At the LDA on r2SCAN+rVV10 geometries level, Sr dopant on the Al sublattice at the (101̄0)-plane 180° domain wall in wurtzite AlN (the zigzag inversion boundary IDB*, charge -1, one defect per 93 Å² of wall) (remark: not checked against measurements; uncorrected for its images' field, which can attract the wall) shows a size of its energy difference between the two domains of 0.000 eV.
According to LAK on r2SCAN geometries, an O atom (bonded to 3 In and 1 Zn; 3.37 Å from the defect) at an O vacancy (charge 0; the missing O was bonded to 4 In; nearest metals In at 1.9 Å, In at 2.1 Å, In at 2.2 Å, In at 2.4 Å and Zn at 3.5 Å) in a-In-Zn-O (cation ratio In:Zn = 1:1) (remark: such values missed their lab check; a learned potential made the glass; it may ionize in a larger cell) has a quadrupole coupling C_Q of ¹⁷O of -2.85 MHz.
According to PBE0-D3(BJ)/SMD//B3LYP-D4 with no outer waters, the aqueous conversion of [In(C4H5O4)(OH)(H2O)4]⁺ (octahedral, singlet, ligand bound by 1 carboxyl O, protonated at carboxyl O) to [In(C4H5O4)(OH)(H2O)3]⁺ (octahedral, singlet, ligand bound by 2 carboxyl O, protonated at carboxyl O) (balanced by liquid water; ligand, in any protonation state: succinate) (remark: not checked against measurements) has a standard Gibbs energy change at 25 °C of -2.9 kJ/mol.
According to HISS, a vacancy of O in HfZrO4 (Pc) (on the O site with 2 Hf + 2 Zr neighbours at a mean 2.19 Å, net spin 1 μB at charge -1 and 0 μB at charge -2) (remark: the host also self-traps holes; such values missed their lab check) has a vertical emission energy if radiative (hole capture at charge -2) of 5.21 eV.
At the LAK + Boltzmann transport with a constant mean free path level, LiCu₂P₂ (I4/mmm) (r2SCAN structure) (remark: the same calculation in r2SCAN missed its lab check) shows an ordinary weak-field Hall coefficient at 295 K (negative if electron-like) (field along a) of 2.69 ×10⁻¹⁰ m³/C, an ordinary weak-field Hall coefficient at 295 K (negative if electron-like) (field along c) of 1.60 ×10⁻¹⁰ m³/C and an ordinary weak-field Hall coefficient at 295 K (negative if electron-like) (averaged over directions) of 2.33 ×10⁻¹⁰ m³/C.
At the rev-vdW-DF2 level, NH on the (211) surface of rhodium shows a shortest bond from adsorbate N to surface Rh of 1.97 Å and a N-H bond length within the adsorbate of 1.03 Å.
According to DFT-r2SCAN, ordinary-density a-SiO₂ from a bond-switching model, with one extra In atom (charge +1, mean over cells) (remark: not checked against measurements; the glass is a bond-switching model) has a barrier to migrate 10 Å from its lowest site of 1.04 eV.
According to PBE0-D3(BJ)//ωB97X-D3(BJ), the dipolar dissociation (DD) channel e⁻ + Sb(OH)₃ → [OH]⁻ + [Sb(OH)₂]⁺ + e⁻ (gas phase) (remark: not checked against measurements) has a thermochemical threshold energy at 0 K of 9.57 eV.
According to LAK on r2SCAN geometries, an O atom (bonded to 2 In, 1 Ga and 1 Zn; 2.80 Å from the defect) at an O vacancy (charge +2; the missing O was bonded to 1 In and 3 Zn; nearest metals In at 2.0 Å, Zn at 2.0 Å, Zn at 2.3 Å, Zn at 3.1 Å and Zn at 3.2 Å) in InGaZnO₄ in a low-density amorphous state at 4.75 g/cm³ (remark: such values missed their lab check; a learned potential made the glass) has a quadrupole coupling C_Q of ¹⁷O of 2.59 MHz.
According to DFT-HSE06, Fe on Ti's site in anatase TiO2 (I41/amd) (charge 0, spin 2, about D2d symmetry, nucleus: O with 3 Ti at 1.93 to 1.98 Å, 3.85 Å from the atom with the most spin, mean of 8 alike) has an isotropic ¹⁷O hyperfine coupling a of -0.10 MHz, an axial ¹⁷O hyperfine coupling b (A∥ = a + 2b) of -0.22 MHz, a quadrupole coupling eQVzz/h of ¹⁷O of -1.30 MHz, a field-gradient asymmetry η of 0.56, a net spin on the atom (in its Voronoi cell) of 0.001 electrons and a net p spin on the atom (in its PAW sphere) of 0.001 electrons.
According to PBE0-D3(BJ)//ωB97X-D3(BJ), the gas-phase dissociative electron attachment e⁻ + SiCl2(OtBu) → SiCl2 + OtBu⁻ (remark: not checked against measurements) has a thermochemical threshold energy at 0 K of 1.46 eV.
At the RPBE//PBE0-D3(BJ) level, the gas-phase reaction CH3C(CH2)NCH2 → CH3CCH + CH2NH (remark: not checked against measurements) shows a reaction enthalpy at 298 K of 127.0 kJ/mol.
According to rev-vdW-DF2, a Rh₂Si(010) slab (Pnma) (axes: 5.5 × 3.9 × 7.4 Å) (remark: not checked against measurements) has a surface energy of 2.3 J/m2.
According to HSE06 ΔSCF on r2SCAN+rVV10 geometries, a C atom (in CH3; bonded to 3 H, and to Ge of the surface) of reacted GaMe3 (split into C2H6Ga (on Ge) and CH3 (on Ge)) on clean Ge(100)-p(2×2) with buckled dimers (coverage 0.78 per nm²) (remark: not checked against measurements; other products may be lower) has a core-level C 1s binding-energy shift (relative to C bonded to 3 H and Ga in gaseous GaMe3) of -1.03 eV.
According to PBEsol ΔSCF on r2SCAN+rVV10 geometries, an O atom (in O3; bonded to 2 O) of reacted O3 (turned into CH3O3 (with CH3 from the slab, on Si)) on α-cristobalite SiO2(101) with 4.9 Si-CH3 per nm² (coverage 0.61 per nm²) (remark: not checked against measurements; other products may be lower; less sure, as electrons probably drifted into a level that the hole pulls down) has a core-level O 1s binding-energy shift (relative to O bonded to 2 O in gaseous O3) of -7.26 eV.
At the DFT (LDA) level, the perovskite phase of CaZrO₃ ((110) film at 0% biaxial strain, space group P-1, pseudocubic axes a ≤ b, single domain at 0 K and fixed strain) (remark: not checked against measurements) shows a permittivity between fields of ±1 MV/cm (normal to the film) of 48.8, a polarization induced by 1 MV/cm (normal to the film) of 4.23 μC/cm² and an energy density stored at 1 MV/cm (normal to the film) of 2.08 J/cm³.
At the LAK on r2SCAN geometries level, a Ga atom (neighbours O at 1.82, 1.84, 1.88 and 1.88 Å; nearest metal Ga at 3.11 Å; 4.18 Å from the defect) at an O vacancy (charge +1; the missing O was bonded to 3 Ga; nearest metals Ga at 1.7 Å, Ga at 2.5 Å, Ga at 2.6 Å, Ga at 3.6 Å and Ga at 3.6 Å) in amorphous form of Ga₂O₃ (remark: not checked against measurements; a learned potential made the glass; the isotropic part lacks core polarization; this form is never the stable one in HSE06) shows an isotropic ⁶⁹Ga hyperfine coupling of 75.5 MHz, a principal ⁶⁹Ga hyperfine value (smallest in size) of 72.6 MHz, a principal ⁶⁹Ga hyperfine value (middle in size) of 72.9 MHz and a principal ⁶⁹Ga hyperfine value (largest in size) of 81.1 MHz.
At the RPBE level, Ru5/Pt(111) (lowest form found, unreacted with the surface) (remark: the same calculation in r2SCAN+rVV10 missed its lab check) shows a binding energy per atom against isolated adatoms (positive if bound) of 0.62 eV, an energy to detach one atom as an isolated adatom of 0.79 eV, an energy per atom relative to the bulk metal of 1.29 eV, a binding energy per atom against free atoms (positive if bound) of 4.69 eV and an energy to split into adsorbed clusters of 3 and 2 atoms of 1.32 eV.
According to RPBE ΔSCF on r2SCAN+rVV10 geometries, a C atom (bonded to 3 F and C) of intact adsorbed CF3COOH on clean (110)-oriented RuAl surface (coverage 1.00 per nm²) (remark: not checked against measurements) has a core-level C 1s binding-energy shift (relative to C bonded to 3 F and C in gaseous CF3COOH, after adding the adsorbate-free surface's work function) of -2.66 eV.
According to RPBE//rev-vdW-DF2, the reaction CO2* → CO* + O* on Si-terminated tetragonal WSi2(112) has an activation barrier from the adsorbed reactant of 0.60 eV and an energy of the transition state relative to the gas-phase reactant of 0.36 eV.
According to rev-vdW-DF2, the Ir deposition reaction IrH(PF₃)₄ (g) + 9/2 O₃ (g) → Ir (s) + 4 POF₃ (g) + 9/2 O₂ (g) + 1/2 H₂O (g) (remark: this method missed its lab check, putting depositions too far uphill) has an electronic reaction energy of -16.20 eV, a reaction free energy with each gas at 1 bar (200 °C) of -18.39 eV, a reaction free energy with each gas at 1 bar (300 °C) of -18.86 eV and a reaction free energy with each gas at 1 bar (400 °C) of -19.31 eV.
At the r2SCAN+rVV10 level, an M-phase (P21/c) ZrO₂ (100) film with 6 layers of metal ions and vacuum on both sides (with 1 × (3 O replaced by 2 N) on each face per 28 Å² cell) (remark: not checked against measurements) shows a mean cation Bader charge in cation layer 1 (counted from the surface, mean of both faces) of 2.39 e, a mean cation Bader charge in cation layer 2 (counted from the surface, mean of both faces) of 2.59 e and a mean cation Bader charge in cation layer 3 (counted from the surface, mean of both faces) of 2.67 e.
At the harmonic transition-state theory on rev-vdW-DF2 level, the elementary step MoOF₃* → MoOF₂* + F* on O-covered Mo(110) with 10.7 preadsorbed O atoms per nm² (1.12 nm² cell) (remark: this method missed its lab check on clean surfaces' barriers; the layer rearranges into a higher form than its reference, and a lower one may exist; the layer has a lower arrangement that the search missed) shows a log10 of the forward rate constant in s⁻¹ (200 °C) of 4.4, a log10 of the forward rate constant in s⁻¹ (300 °C) of 5.9 and a log10 of the forward rate constant in s⁻¹ (400 °C) of 6.9.
At the transition-state theory on ωB97M-V level, the gas-phase reaction ZnCl2 + H2O → ZnCl(OH) + HCl (remark: not checked against measurements; the saddle lies below the separated products; the barrier from the reactants' complex may be much higher) shows a log10 of the rate per molecule in s⁻¹ under 100 Pa of the co-reactant (200 °C) of -2.3, a log10 of the rate per molecule in s⁻¹ under 100 Pa of the co-reactant (300 °C) of -1.1 and a log10 of the rate per molecule in s⁻¹ under 100 Pa of the co-reactant (400 °C) of -0.3.
At the LAK on r2SCAN geometries level, an In atom (neighbours O at 2.08, 2.20, 2.22, 2.25 and 2.46 Å; H at 1.79 Å; nearest metal Zn at 2.87 Å; 1.79 Å from the defect) at interstitial H (charge -1; as H on metal; nearest metals In at 1.8 Å, Zn at 1.9 Å, Ga at 2.7 Å, In at 2.9 Å and In at 3.3 Å) in amorphous 3:1:1 indium-gallium-zinc oxide (remark: such values missed their lab check, which had only other elements; a learned potential made the glass; usually not the lowest form at this charge) shows a quadrupole coupling C_Q of ¹¹⁵In of -340 MHz and a field-gradient asymmetry η of 0.64.
According to ωB97M-V/SMD//B3LYP-D4, the first transition state in the aqueous cleavage of the Si-O bond of Si(CH3)2(OH)-OSiH3 (a cluster model of a low-k organosilicate) by HF (3 further explicit waters, etchant at 1 mol/L, associative path; at this point: Si-F forms and 3 H transfers) has a Si-O Wiberg bond order (bond to the leaving group) of 0.59, an intrinsic atomic orbital charge on the central Si of 1.69 e, an intrinsic atomic orbital charge on the leaving O of -1.04 e and a Si-F Wiberg bond order (forming bond) of 0.24.
According to rev-vdW-DF2, I in place of one Co atom in the top plane of the ferromagnetic Co(0001) surface (I relaxes off the site) has a height of I above the clean surface's top atoms of 1.44 Å, a displacement of I from the lattice site of 1.44 Å, a distance from I to the nearest Co of 2.86 Å, a Bader charge of I of -0.26 e, a change in the slab's magnetic moment of -1.2 μB and a largest displacement of a host atom of 0.03 Å.
At the DFT-HSE06 level, Si at an interstitial site (Siᵢ) in AlN (charge +4) (remark: rough, as an atom is too loosely held to be harmonic) shows an on-site force constant of Si (softest direction) of 18.8 eV/Å², an on-site force constant of Si (intermediate direction) of 26.1 eV/Å² and an on-site force constant of Si (stiffest direction) of 53.3 eV/Å².
At the DFT-r2SCAN level, an O atom (bonded to 3 In and 1 Ga at 2.00 to 2.23 Å) in amorphous 3:2:1 indium-gallium-zinc oxide (defect-free, quenched sample 2) (remark: such values missed their lab check; a learned potential made the glass) shows a quadrupole coupling C_Q of ¹⁷O of -2.36 MHz and a field-gradient asymmetry η of 0.10.
At the DD-RSH-CAM level, Zr at the Sc position (Zr_Sc) in ordered Sc₀.₁₂₅Al₀.₈₇₅N (Cm) (an ordered alloy) (remark: a lower state may be missing; this method missed its lab check on levels) shows an emission width at 300 K (hole capture at charge 0) of 0.61 eV.
According to r2SCAN+rVV10, tetragonal P42/nmc HfO₂ with Sc and Ta substituting 3.12% and 3.12% of the cations, respectively (stress-free, one quasi-random Hf30ScTaO64 cell) has an effective coordination number of Sc of 6.3, a mean bond length of Sc of 2.158 Å, an effective coordination number of Hf of 6.6, a mean bond length of Hf of 2.135 Å, an effective coordination number of Ta of 5.2 and a mean bond length of Ta of 1.978 Å.
At the DFT-r2SCAN level, MgNi₆Si₆ (P6/mmm) shows a lattice constant a of 4.855 Å and a lattice constant c of 7.593 Å.